DFT results

With r2SCAN meta-GGA, we obtain for Li3PSSe3 in Cm, #8 a hole mass (harmonic mean over directions) of 1.114 m_e. With r2SCAN meta-GGA, we obtain for the (001) surface of Ba2P in Fd-3m (6.6 Å film) a work function of 2.27 eV. Calculations on ordered In0.25Al0.75Sb in P1, #1 with HSE06 hybrid DFT yield a lattice constant a of 4.426 Å, a lattice constant b of 7.660 Å, a lattice constant c of 7.670 Å, a density of 4.624 g/cm³, a mean distance to the nearest neighbour of 2.683 Å and a mean distance from Sb to its 4 nearest neighbours of 2.712 Å. With optB88-vdW, we obtain for a neutral rhodium vacancy in Rh3Ca2As in R-3m, #166 (simulation box of 24 atoms) a density of states within about 0.4 eV of the Fermi level of 0.524 states/eV per atom. Calculations on the InPt2U2 (100) surface in P4_2/mnm, #136 (film 7.4 angstroms in thickness) with DFT-LDA yield a magnetic moment of 0.39 μB per atom. Calculations on the Zn6Ag3Au2 (100) surface in C2/m, #12 (film 12.5 angstroms in thickness) with r2SCAN meta-GGA yield a density of states within about 0.2 eV of the Fermi level of 0.276 states/eV per atom. Calculations on a calcium substitutional on yttrium (8-fold site) in Y5Ge3 in P6_3/mcm, #193 (1 out of 20) with HSE06 hybrid DFT yield a density of states within about 0.4 eV of the Fermi level of 0.393 states/eV per atom. With r2SCAN+rVV10, we obtain for a neutral iodine self-interstitial in CoRb2I4 in P2_1/m, #11 (simulation box of 28 atoms) a net spin moment of the cell of 11 μB and a largest spin moment on one atom of 2.487 μB. With r2SCAN meta-GGA, we obtain for a manganese substitutional on tin in LN-type zinc metastannate (1 out of 8) a net spin moment of the cell of 3 μB and a largest spin moment on one atom of 2.707 μB. Calculations on the Ni2SrSb2 (100) surface in P4/nmm, #129 (film 8.9 angstroms in thickness) with DFT-LDA (remark: doubtful: it includes the strain energy of another functional's geometry) yield a surface energy of 1.07 J/m². Calculations on niobium pentoxide in C2/m, #12 with r2SCAN meta-GGA yield a bulk modulus of 63 GPa. With PET-OMat-S (machine-learned potential), we obtain for a lithium substitutional on palladium in Pd3Ba4 in I-43d, #220 (1 out of 12) a substitution energy of 1.43 eV.